At the r2SCAN molecular dynamics level, one impact of a neutral 4 eV Xe atom on Pt(111) without adsorbates (incident at 45° from the normal, on a line that passes 1.53 Å from Pt at the top and 1.54 Å from Pt at the top, slab at 0 K, depths below the host's highest atom, negative above it) (remark: one trajectory, not a mean) shows a nearest-neighbor distance dNN of the projectile at 148.3 fs of 2.32 Å, a nearest-neighbor distance dNN of the projectile at 172.3 fs of 2.50 Å, a nearest-neighbor distance dNN of the projectile at 244.3 fs of 3.05 Å, a nearest-neighbor distance dNN of the projectile at 316.3 fs of 3.87 Å, a nearest-neighbor distance dNN of the projectile at 352.3 fs of 4.02 Å and a nearest-neighbor distance dNN of the projectile at 424.3 fs of 4.63 Å.
According to r2SCAN molecular dynamics, one impact of a neutral 8 eV He atom on W(100) without adsorbates (incident along the normal, on a line that passes 1.87 Å from W at the top and 1.94 Å from W at the top, slab at 0 K, depths below the host's highest atom, negative above it) (remark: one trajectory, not a mean) has a nearest-neighbor distance dNN of the projectile at 22.8 fs of 1.42 Å, a nearest-neighbor distance dNN of the projectile at 27.9 fs of 1.92 Å, a nearest-neighbor distance dNN of the projectile at 32.1 fs of 2.14 Å, a nearest-neighbor distance dNN of the projectile at 35.8 fs of 2.30 Å, a nearest-neighbor distance dNN of the projectile at 42.8 fs of 3.06 Å and a nearest-neighbor distance dNN of the projectile at 46.3 fs of 3.56 Å.
According to r2SCAN molecular dynamics, one impact of a neutral 25 eV Ar atom on initially bare Si(100), with buckled dimers (p(2×2)), after adding 13.5 F per nm² (incident along the normal, on a line that passes 1.99 Å from F 0.9 Å above the top and 1.23 Å from F 0.2 Å below the top, slab at 0 K, depths below the host's highest atom, negative above it) (remark: one trajectory, not a mean) has a nearest-neighbor distance dNN of the projectile at 1.2 fs of 3.26 Å, a nearest-neighbor distance dNN of the projectile at 7.1 fs of 2.78 Å, a nearest-neighbor distance dNN of the projectile at 13 fs of 2.38 Å, a nearest-neighbor distance dNN of the projectile at 19 fs of 2.14 Å, a nearest-neighbor distance dNN of the projectile at 25.4 fs of 1.80 Å and a nearest-neighbor distance dNN of the projectile at 28.2 fs of 1.77 Å.
At the r2SCAN molecular dynamics level, one impact of a neutral 50 eV Ar atom on bare monoclinic HfO₂(1̄11) slab (incident along the normal, on a line that passes 0.83 Å from O 1.0 Å below the top and 1.46 Å from Hf 1.5 Å below the top, slab at 0 K, depths below the host's highest atom, negative above it) (remark: one trajectory, not a mean) shows a nearest-neighbor distance dNN of the projectile at 26.5 fs of 1.64 Å, a nearest-neighbor distance dNN of the projectile at 31.8 fs of 1.85 Å, a nearest-neighbor distance dNN of the projectile at 93.7 fs of 2.21 Å, a nearest-neighbor distance dNN of the projectile at 214.4 fs of 2.27 Å, a nearest-neighbor distance dNN of the projectile at 279.7 fs of 2.55 Å and a nearest-neighbor distance dNN of the projectile at 339.9 fs of 3.99 Å.